First-principles data

MgZr₂ScRu₂ intermetallic (I4/mmm, tetragonal) by vdW-DF (remark: doubtful: it includes the strain energy of another functional's geometry) → relative energy vs. I4mm ordering -4.829 meV/atom
TaV₃Pd₄ intermetallic (P-1, triclinic) by PET-OMAD-S (machine-learned potential) (remark: doubtful) → relative energy vs. I4mm ordering -9.205 meV/atom
Ti3VMo4Pd4 (Amm2) by SevenNet-l3i5 (machine-learned potential) → relative energy vs. I4mm ordering 1.348 meV/atom
Hf2Zr2Pt3Au (Amm2) by PET-MAD-S 1.6 (machine-learned potential) → relative energy vs. I4mm ordering -11.65 meV/atom
Nb₃MoAl₄ intermetallic (Amm2, orthorhombic) by vdW-DF2 (remark: doubtful: it includes the strain energy of another functional's geometry) → relative energy vs. I4mm ordering -2.461 meV/atom
NbMoCo (Cm), Cm order by DFT-HSE06 (remark: doubtful: it includes the strain energy of another functional's geometry) → relative energy vs. I4mm ordering 121.8 meV/atom
VWMoPd intermetallic (P4/nmm, tetragonal) by DFT-HSE06 (remark: doubtful: it includes the strain energy of another functional's geometry) → relative energy vs. I4mm ordering 48.57 meV/atom
W2IrRh3Al2 (Cmmm) by AM05 (remark: doubtful: it includes the strain energy of another functional's geometry) → relative energy vs. I4mm ordering 0.074 meV/atom
MgCo₂AsP (Fmm2, orthorhombic), Fmm2-ordered by HISS (remark: doubtful: it includes the strain energy of another functional's geometry) → relative energy vs. I4mm ordering -235.2 meV/atom
Sc₂Ti₂BiSb (scandium titanium bismuth antimonide) (Cmmm, orthorhombic) by DFT-HSE06 (remark: doubtful: it includes the strain energy of another functional's geometry) → relative energy vs. I4mm ordering 1.515 meV/atom